| compound | space group | case | theory | remark | result |
|---|---|---|---|---|---|
| the reaction MoCl4* + Si* → MoCl3* + SiCl* on Mo/Si-terminated tetragonal MoSi2(110) | - | - | optB88-vdW//rev-vdW-DF2 | the same calculation in rev-vdW-DF2 missed its lab check | activation barrier from the separately adsorbed reactants 1.15 eV |
| orthorhombic Mo2C | Pbcn | solute Pd atoms, element-rich limits at μ_i = μ_i(pure element) or where a vacancy formation energy reaches zero, other compounds neglected | PBEsol on r²SCAN geometries | the same calculation in r2SCAN missed its lab check | equilibrium activation energy of diffusion by Mo vacancies, from its most stable site (Mo-rich) 5.45 eV; equilibrium activation energy of diffusion by Mo vacancies, from its most stable site (C-rich) 5.14 eV |
| c-BN | - | Co substitutional on B, neutral charge state, spin moment 2 μ_B, defect density 1×10²⁰ cm⁻³ | PBEsol (partly with r²SCAN force constants) + T-matrix and Boltzmann transport | the same calculation in r2SCAN missed its lab check; leaves out scattering by the defect's spin or reorientation; rough, as its electronic state depends on the k-points; the force constants are rough; sensitive to a small gap between the defect's levels | mean phonon-defect scattering rate (3 THz) 1.1 ns⁻¹; mean phonon-defect scattering rate (4 THz) 6.3 ns⁻¹; mean phonon-defect scattering rate (6 THz) 320 ns⁻¹; mean phonon-defect scattering rate (8 THz) 200 ns⁻¹; mean phonon-defect scattering rate (12 THz) 110 ns⁻¹; mean phonon-defect scattering rate (16 THz) 130 ns⁻¹ |
| amorphous La2Si2O7 | - | one Ne atom | PBE0-D3(BJ) on r²SCAN+rVV10 geometries | not checked against measurements; a learned potential made the glass; in some cells the energy may include a settling of the glass, or the top is approximate, as no saddle converged, or the gas only turns or shifts at the saddle | barrier to permeation (highest point of the easiest path through the glass, relative to the free gas, median over 5 cells) 1.54 eV |
| gaseous AlMe2(iPr-amd) | - | name: (N,N'-diisopropylacetamidinato)dimethylaluminium | r²SCAN-D4//ωB97X-D3(BJ) | not checked against measurements | vertical ionization energy 7.54 eV; adiabatic ionization energy 7.28 eV |
| orthorhombic TiSi2 | Fddd | free-standing (111) nanofilm (thickness 0.87 nm), a<b<c axis convention, 14 atomic layers, both sides ending in Si with the cut 0.28 Å above the next Si layer, ordered layer of adsorbed N (4.4 atoms/nm²) on the top surface, evaluated at 300 K for current along [1-10] | RPBE on rescaled r²SCAN geometries | not checked against measurements | ballistic conductance per width (Fermi level shifted by -0.2 eV) 4.80 G₀/nm; ballistic conductance per width (Fermi level shifted by -0.1 eV) 4.59 G₀/nm; ballistic conductance per width (Fermi level shifted by +0.1 eV) 4.45 G₀/nm; ballistic conductance per width (Fermi level shifted by +0.2 eV) 3.99 G₀/nm |
| amorphous In-Ga-Zn-O (In:Ga:Zn = 2:1:1) | - | In atom (neighbours O at 2.15, 2.15, 2.18, 2.25 and 2.39 Å; H at 1.84 Å; nearest metal Zn at 3.22 Å; 1.84 Å from the defect) at interstitial H (charge -1; as H on metal; nearest metals In at 1.8 Å, Ga at 1.9 Å, Ga at 2.7 Å, Ga at 3.2 Å and In at 3.2 Å) | LAK on r²SCAN geometries | such values missed their lab check, which had only other elements; a learned potential made the glass; the structure isn't a minimum in HSE06; usually not the lowest form at this charge; includes a lasting rearrangement of the glass | quadrupole coupling C_Q of ¹¹⁵In -124 MHz; field-gradient asymmetry η 0.49 |
| 2H-WSe2 (P63/mmc) with Sb on 2.08% of the Se sites (6.7×10²⁰ cm⁻³) | - | bulk layered crystal, periodic array of neutral dopants, at the undoped r2SCAN+rVV10 lattice, no spin-orbit coupling | HSE06 on r²SCAN+rVV10 geometries | not checked against measurements | energy of the conduction valley at 0.25 of the way from K to H relative to the band edge (undoped host) 0.256 eV; change on doping in the energy of the conduction valley at 0.25 of the way from K to H relative to the band edge 0.018 eV; depth of the valence valley at K below the valence band edge (undoped host) 0.190 eV; change on doping in the depth of the valence valley at K below the valence band edge -0.067 eV |
| O vacancy near the interface of orthorhombic Hf0.5Zr0.5O2(100) on amorphous Al2O3 | - | 0.1 Å into the orthorhombic Hf0.5Zr0.5O2 from interface 2, at a site bonded to 1 Al + 1 Hf + 1 Zr | hybrid DFT (HSE06) | one site in one model; shallow levels aren't counted | stable charge with the Fermi level at the VBM of orthorhombic Hf0.5Zr0.5O2 2 e; stable charge with the Fermi level at the CBM of orthorhombic Hf0.5Zr0.5O2 0.00 e |
| amorphous In-Ga-Zn-O (In:Ga:Zn = 3:2:1) | - | Ga atom (bonded to 4 O; to 5 O without the defect; 3.34 Å from the defect) at an O vacancy (charge 0; the missing O was bonded to 1 In, 1 Ga and 1 Zn; nearest metals Zn at 2.1 Å, In at 2.3 Å, Ga at 2.5 Å, Ga at 2.6 Å and Zn at 3.2 Å) | DFT (r2SCAN) | not checked against measurements; a learned potential made the glass; with the core hole its sign may differ | initial-state Ga 1s binding-energy shift (relative to its element's mean in the defect-free film) -0.11 eV; initial-state Ga 1s binding-energy shift (relative to the same atom without the defect) -0.13 eV |
| (100)-oriented LiF surface | - | ligand transfer F* + Al(NMe2)3 → NMe2* + AlF(NMe2)2, which hands NMe2 to a top Li atom (originally bonded to 5 F), 1.18 nm² supercell | r²SCAN+rVV10 | this method missed its lab check on barriers; a higher saddle may lie on the way; a lower path may exist; a surface atom is also pulled from its site; the saddle may be that of another motion | activation barrier (from the adsorbed state) 2.54 eV; transition-state energy (relative to the separated reactants) 1.09 eV; reverse barrier (from the adsorbed products) 0.39 eV |
| a single W adatom on Cu(100) with Ni in a quarter of its top layer | - | - | transition-state theory on r²SCAN+rVV10 | not checked against measurements; a lower route may have been missed; functionals disagree on its spin; the added element's arrangement is assumed | rate per path of hopping in the easiest direction (25 °C) 2.6e-09 s⁻¹; rate per path of hopping in the easiest direction (100 °C) 4.8e-05 s⁻¹; rate per path of hopping in the easiest direction (250 °C) 3.4 s⁻¹; rate per path of hopping in the easiest direction (400 °C) 1600 s⁻¹ |